First-principles data

Q: What does r²SCAN+rVV10 give for Cd₃Hg₂S₃Se₂ (1 0 0) (C2) (film thickness 18.8 Å)?
A: The surface formation energy is 0.66 J/m².

Task: estimate the PBEsol result for HfTi₄C₅ (1 0 0) (I4/m) (film thickness 10.3 Å).
Answer: surface formation energy 2.68 J/m²

Q: What does r2SCAN give for TiTaFeCo (1 1 0) (F4̄3m) (film thickness 6.3 Å) (remark: doubtful)?
A: The surface formation energy is 2.56 J/m².

Q: What does PBEsol give for CaBiO₂Cl (0 1 0) (P2₁/m) (film thickness 10.2 Å)?
A: The surface formation energy is 0.59 J/m².